First-principles data

[r2SCAN] LaMgZnGe2 (space group I-4m2): mean Bader basin volume (La) = 23.7 Å³, mean Bader basin volume (Mg) = 6.3 Å³, mean Bader basin volume (Zn) = 18.9 Å³, mean Bader basin volume (Ge) = 28.1 Å³
[r2SCAN] Pt9Ga2Sn (space group P4/mmm): mean Bader basin volume (Pt) = 16.7 Å³, mean Bader basin volume (Ga) = 10.3 Å³, mean Bader basin volume (Sn) = 13.3 Å³
[r2SCAN] Er3Cu4Si4 (space group Immm): mean Bader basin volume (Er) = 15.0 Å³, mean Bader basin volume (Cu) = 14.1 Å³, mean Bader basin volume (Si) = 19.4 Å³
[r2SCAN] V2WMo5 (space group I4/mmm): mean Bader basin volume (V) = 10.8 Å³, mean Bader basin volume (W) = 17.0 Å³, mean Bader basin volume (Mo) = 16.4 Å³
[r2SCAN+rVV10] Cd2SbAt (space group I-42d): mean Bader basin volume (Cd) = 28.1 Å³, mean Bader basin volume (Sb) = 42.9 Å³, mean Bader basin volume (At) = 53.9 Å³
[r2SCAN] Sr4HgF10 (space group I4/m): mean Bader basin volume (Sr) = 16.3 Å³, mean Bader basin volume (Hg) = 17.9 Å³, mean Bader basin volume (F) = 15.1 Å³
[r2SCAN+rVV10] C13H16N4O3 (space group P-1): mean Bader basin volume (C) = 8.2 Å³, mean Bader basin volume (H) = 6.0 Å³, mean Bader basin volume (O) = 14.8 Å³, mean Bader basin volume (N) = 16.7 Å³
[r2SCAN] Gd3Mg3CuIn2 (space group P-62m): mean Bader basin volume (Gd) = 21.8 Å³, mean Bader basin volume (Mg) = 9.5 Å³, mean Bader basin volume (Cu) = 41.7 Å³, mean Bader basin volume (In) = 42.8 Å³
[r2SCAN+U] Li2RaMnV2O8 (space group P-3): mean Bader basin volume (Li) = 3.2 Å³, mean Bader basin volume (Ra) = 25.3 Å³, mean Bader basin volume (Mn) = 9.8 Å³, mean Bader basin volume (V) = 7.5 Å³, mean Bader basin volume (O) = 15.2 Å³
[r2SCAN] La3CuAl3Ge2 (space group P-62m): mean Bader basin volume (La) = 22.8 Å³, mean Bader basin volume (Cu) = 21.0 Å³, mean Bader basin volume (Al) = 18.9 Å³, mean Bader basin volume (Ge) = 28.8 Å³
[r2SCAN+U+rVV10] CuCd3Cl8 (space group C2/m): mean Bader basin volume (Cu) = 10.8 Å³, mean Bader basin volume (Cd) = 15.7 Å³, mean Bader basin volume (Cl) = 28.1 Å³
[r2SCAN] CdTiO3 (space group Pna21): mean Bader basin volume (Cd) = 13.4 Å³, mean Bader basin volume (Ti) = 6.8 Å³, mean Bader basin volume (O) = 11.7 Å³